According to MACE-MPA-0 (machine-learned potential), aluminum replacing tin in YNiSn (P31m, no. 157) (1 in 9) has a substitution energy E_sub of 0.30 eV. According to DFT-PBEsol, sulfur replacing tellurium (next to 4 Hg) in ordered Hg0.75Zn0.25Se0.5Te0.5 (Pm, no. 6) (1 in 8) has a substitution energy E_sub of -0.39 eV. According to PET-MAD-S 1.6 (machine-learned potential), In substituting for Al in Ga3AlSb4 (C2221) (1 in 4) has a substitution energy E_sub of 0.13 eV. According to SG4, silver replacing rhodium in Mg3Rh2PdIn3 (P-62m, no. 189) (1 in 6) has a substitution energy E_sub of 0.67 eV. At the DFT (r2SCAN) level, copper replacing gallium in L12 Fe3Ga (1 in 8) shows a substitution energy E_sub of 1.08 eV. According to rMS-RPBEl, iodine replacing selenium in BaAg2SnS2Se2 (C2, no. 5) (1 in 8) (remark: doubtful: it includes the strain energy of another functional's geometry) has a substitution energy E_sub of 1.10 eV. At the MS1 level, lithium replacing magnesium in Mg4LaY (F-43m, no. 216) (1 in 32) shows a substitution energy E_sub of 0.22 eV. According to PET-OMat-S+D3(BJ) (machine-learned potential), tellurium replacing selenium in Ag2CdSnSe4 (I-42m, no. 121) (1 in 20) has a substitution energy E_sub of 0.34 eV. According to r2SCAN+rVV10, V substituting for Ti in TiNi7 (Fm-3m) (1 in 4) (remark: doubtful: it includes the strain energy of another functional's geometry) has a substitution energy E_sub of 0.84 eV. At the TM level, barium replacing strontium in SrMg5 (P6/mmm, no. 191) (1 in 12) (remark: doubtful: it includes the strain energy of another functional's geometry) shows a substitution energy E_sub of -0.09 eV. According to r2SCAN+D3(BJ)-ATM, oxygen replacing nitrogen (site 1 of 2) in Zr4N3 (P-1, no. 2) (1 in 12) has a substitution energy E_sub of -1.45 eV. At the WC level, hydrogen replacing oxygen in Ca4AsBiO (I4mm, no. 107) (1 in 5) (remark: doubtful: it includes the strain energy of another functional's geometry) shows a substitution energy E_sub of 5.83 eV. According to DFT (r2SCAN), phosphorus replacing silicon (next to 1 C) in GeSi6C (Amm2, no. 38) (1 in 24) has a substitution energy E_sub of 0.27 eV. According to DFT-PBEsol, S substituting for P (site 1 of 4) in In2PAs (R3m) (1 in 12) (remark: doubtful: it relaxed to a cell whose proportions differ from the given one's by over 8%) has a substitution energy E_sub of -0.02 eV. According to DFT-PBEsol, Ge substituting for Sn in A15 Nb3Sn (Pm-3n) (1 in 8) has a substitution energy E_sub of -0.47 eV. According to DFT-PBEsol, Er substituting for Lu in fergusonite LuNbO4 (C2/c) (1 in 4) has a substitution energy E_sub of 0.45 eV. According to vdW-DF-C09, bismuth replacing mercury in CdHg2S3 (C2, no. 5) (1 in 8) (remark: doubtful: it includes the strain energy of another functional's geometry) has a substitution energy E_sub of 0.17 eV. At the hybrid DFT (HSE06) level, gallium replacing antimony in ScPd6Sb (P4/mmm, no. 123) (1 in 4) shows a substitution energy E_sub of -0.45 eV. According to r2SCAN+rVV10+SOC, strontium replacing cerium in CeNi2Al3 (P6/mmm, no. 191) (1 in 6) (remark: doubtful: it includes the strain energy of another functional's geometry) has a substitution energy E_sub of 1.44 eV. At the DFT (r2SCAN) level, indium replacing aluminum in YGaAl2 (P4/mmm, no. 123) (1 in 16) shows a substitution energy E_sub of 0.05 eV. According to PET-OMAD-S (machine-learned potential), Pb substituting for Ga (site 1 of 3) in La2Pt3InGa4 (C222) (1 in 12) (remark: doubtful: it relaxed to a cell whose proportions differ from the given one's by over 8%) has a substitution energy E_sub of 1.17 eV. At the DFT-PBEsol level, a substitutional tantalum dopant (12-fold site) in tungsten (Pm-3n, no. 223) (1 in 32) shows a substitution energy E_sub of 0.10 eV. At the r2SCAN+SOC level, Si substituting for Sb (next to 3 Ag) in Ba2AgAuSb2 (P-6m2) (1 in 8) shows a substitution energy E_sub of 1.74 eV. At the PET-OMat-S (machine-learned potential) level, lithium replacing indium in rock-salt indium monoselenide (Fm-3m, no. 225) (1 in 16) shows a substitution energy E_sub of -1.48 eV. At the DFT-PBEsol level, cadmium replacing zinc (site 2 of 2) in ordered Hg0.5Zn0.5Te (P2, no. 3) (1 in 6) shows a substitution energy E_sub of 0.07 eV. According to DFT-PBEsol, gold replacing iridium (site 1 of 3) in La2Ir4NiGe3 (P-4m2, no. 115) (1 in 12) has a substitution energy E_sub of 0.92 eV. At the DFT (r2SCAN) level, chromium replacing cadmium in B1 cadmium selenide (1 in 27) shows a substitution energy E_sub of -0.22 eV. At the DFT-PBEsol level, silver replacing aluminum (4-fold site) in Bi2Al4O9 (Pbam, no. 55) (1 in 8) shows a substitution energy E_sub of 9.18 eV. According to DFT-PBEsol, rhodium replacing silicon in Mn5Si3-type pentaniobium trisilicide (1 in 12) has a substitution energy E_sub of 1.23 eV. At the DFT (LDA) level, thallium replacing aluminum (site 1 of 5) in ordered In0.125Ga0.25Al0.625As (Cm, no. 8) (1 in 10) (remark: doubtful: it includes the strain energy of another functional's geometry) shows a substitution energy E_sub of 1.43 eV. According to hybrid DFT (HSE06), yttrium replacing lanthanum in LaAl3O6 (C2/c, no. 15) (1 in 4) has a substitution energy E_sub of 0.06 eV. At the DFT-PBEsol level, boron replacing carbon (site 4 of 4) in GeSi3C3Sn (C2, no. 5) (1 in 12) shows a substitution energy E_sub of 0.16 eV.